Calculated properties

DFT-r2SCAN gives an O atom (bonded to 1 In and 2 Ga at 1.82 to 2.14 Å) in amorphous 1:4:1 indium-gallium-zinc oxide (no defects, quench #3) (remark: such values missed their lab check; a learned potential made the glass) a ¹⁷O quadrupole coupling constant (C_Q) of 5.45 MHz and a η (EFG) of 0.35.

PBEsol ΔSCF on r2SCAN geometries predicts that the oxygen–beryllium complex (OP–BeIn) in InP (charge +2, atom: P with 1 O at 1.61 Å and 3 In at 2.55 to 2.60 Å, 1.6 Å from the defect) (remark: such values missed their lab check, which had only other elements; one k-point can split like atoms by about 0.3 eV) has a binding-energy shift of the P 2p photoemission peak from its position in the defect-free material of 1.65 eV.

r2SCAN + Kubo-Greenwood on PBEsol geometries predicts that rhenium atoms randomly occupying nickel lattice sites in NiAl (Pm-3m, No. 221) (11.8 defects per 100 lattice sites, i.e. 24% of the Ni sublattice, static lattice, directionally averaged) has a residual resistivity ρ_0 of 84.2 uOhm cm and a concentration-normalised residual resistivity of the defects of 7.1 μΩ cm per % of sites.

r2SCAN on r2SCAN+rVV10 geometries gives an N atom (bonded to 2 C and Ti; N-C 1.45 Å, N-Ti 1.94 Å) of intact adsorbed Ti(NMe2)4 on bare Cu(111) (coverage 0.67 per nm²) (remark: the hole is probably overscreened in this small cell; a charge-transfer final state, so the main line may lie higher) a Bader charge on N in the core-hole state, including the charge of the hole of -1.17 e and a screening electrons gained by the adsorbate with the core hole (Bader count, which overstates charge transfer) of 0.62.

r2SCAN+rVV10 predicts that an O dangling bond with a single Si back neighbor near the interface of an amorphous SiO2 film on monolayer MoS2 (1.6 Å into the amorphous SiO2 from interface 1, total charge 0, reaction: O-H + H′2 → O-H′ + HH′) (remark: one path at one site in one model; the same calculation in HSE06 missed its lab check) has a forward activation energy of 1.98 eV, a reverse barrier of 1.98 eV and an energy change of the reaction (products minus reactants) of 0.00 eV.

HISS gives a Ge monovacancy near the interface between SiO2 and Ge(001) (4.9 Å into the Ge from interface 1, at a site bonded to 4 Ge) (remark: one site in one model; a nearby site is lower; a lower state of another sort isn't counted; not converged with the cell's size; the same calculation in HSE06 missed its lab check) an effective correlation energy U_eff at charge state -3 of 0.42 eV.

r2SCAN on HSE06 geometries predicts that substitutional lithium on the gallium site (LiGa) in monoclinic Ga2O3 (charge +1, spin 3/2, on the Ga site with 4 O at a mean 1.84 Å, about Cs symmetry, nucleus: O with 2 Ga at 1.89 to 2.01 Å and 1 Li at 1.92 Å, 2.98 Å from the atom with the most spin, mean of 2 alike) (remark: the ground state is unsure) has a ¹⁷O quadrupole coupling constant of -10.6 MHz and a net unpaired spin inside the atomic Voronoi polyhedron of 0.744 electrons.

r2SCAN+rVV10 predicts that the reaction Nb-O + HBr → Nb-Br + H-O of one molecule with one Nb-O bond in Nb2O5 in non-crystalline form (one bond chosen as representative, 1.94 Å long, coordination 7 O at the attacked Nb and 2 Nb at the leaving O, angle at that O 166°) (remark: this method missed its lab check on reaction energies; a learned potential made the glass; other bonds change too; the search is unsure in glasses with a metal; the attacked bond doesn't fully break) has a Gibbs free energy of reaction at 25 °C with each gas at 1 bar of 0.75 eV, a Gibbs free energy of reaction at 400 °C with each gas at 1 bar of 1.37 eV and a Gibbs free energy of reaction at 900 °C with each gas at 1 bar of 2.18 eV.

DFT-r2SCAN gives NiSi2(111)/TiN(111) coincidence interface with Si and N terminations respectively, B on a Si site (substituting at the Si site of greatest compression, areal density one solute per 0.88 nm², 7:12 cell matching, rotation angle 10.9°, TiN in-plane strains of -2.8% and -2.8%) (remark: not checked against measurements; an idealized interface, with no sites tried inside the TiN) an energy change on moving the solute from a substitutional site in bulk NiSi2 to the segregation site of -0.81 eV.

r2SCAN (VASP) predicts that gallium on an aluminum site at a coherent twin boundary (CTB) on (111) in Al3Sc (Pm-3m, No. 221) (reflection twin) (remark: not checked against measurements) has an E_seg at the site nearest the fault plane, negative for binding of -0.039 eV.

DFT-HSE06 gives V_Ga near the interface of SiO2 on the polar faces of Al0.25Ga0.75N (3.9 Å into the Al0.25Ga0.75N from interface 2, the N face, (000-1), of Al0.25Ga0.75N against SiO2, at a site bonded to 4 N, Fermi level at the VBM of Al0.25Ga0.75N, against α-Ga) (remark: one site in one model; a broken-symmetry spin state; a hybrid's energy for a metal is a doubtful reference; not checked against measurements) a ΔH_f (q = +1) of 6.89 eV.

r2SCAN molecular dynamics gives one impact of a neutral 5 eV Cl atom on F-Si(100)(2×1) with one Si-F bond on each dimer atom (perpendicular incidence, target point 0.1 Å from the highest Si, line 0.59 Å from F lying 1.5 Å above the top and 0.10 Å from Si lying at the top, substrate at 0 K, depth zero at the host's highest atom and negative above it) (remark: one trajectory, not a mean) an E_kin of the projectile at 1.3 fs of 5.12 eV, an E_kin of the projectile at 13.2 fs of 5.08 eV, an E_kin of the projectile at 25.4 fs of 4.44 eV, an E_kin of the projectile at 35.5 fs of 2.37 eV, an E_kin of the projectile at 42.6 fs of 1.34 eV and an E_kin of the projectile at 67.6 fs of 1.32 eV.